Simulation summary

formula & case & method & remark & ⁶⁷Zn C_Q [MHz] \\
\hline
non-crystalline InGaZnO$_{4}$ formed by cooling at 3 kelvin per picosecond & Zn atom (bonded to 3 O; to 4 O without the defect; 2.48 Å from the defect) at an O vacancy holding two H (charge +2; as one H on metal and a hydroxyl; the missing O was bonded to 1 In, 1 Ga and 1 Zn; nearest metals In at 2.0 Å, Ga at 2.0 Å, Zn at 2.5 Å, Zn at 2.9 Å and Ga at 2.9 Å) & LAK on r²SCAN geometries & such values missed their lab check; a learned potential made the glass & 59.6 \\